First-principles data

We ran DFT (LDA) on a neutral In vacancy (8-fold site) in Y3In4 (space group R-3) (28-atom cell, Y-rich) (remark: doubtful: it includes the strain energy of another functional's geometry) and found that its defect formation energy is 0.8 eV.
When the neutral point defect C_i in Mg8ScPt6 (space group R-3, rhombohedral) (30 atoms per supercell, pure elements as reference) is calculated with PET-OMat-S (machine-learned potential), the defect formation energy is 2.5 eV.
We ran DFT-r2SCAN on the neutral point defect V_C (next to 3 Si and 1 W) in WTiSi3C5 (space group P3m1, trigonal) (40 atoms per supercell, pure elements as reference) and found that its defect formation energy is 1.8 eV.
When the neutral point defect Hf_Ti (site 1 of 2) in ordered Hf0.25Ti0.75Zn (space group P4/mmm, tetragonal) (32 atoms per supercell, pure elements as reference) is calculated with MS0 (remark: doubtful: it includes the strain energy of another functional's geometry), the defect formation energy is 0.1 eV.